r²SCAN+rVV10 predicts that the point defect H<sub>i</sub> in 2H-WSe<sub>2</sub> has a minimum H–W interatomic distance in charge state 0 of 1.88 Å and a minimum H–W interatomic distance in charge state -1 of 1.81 Å.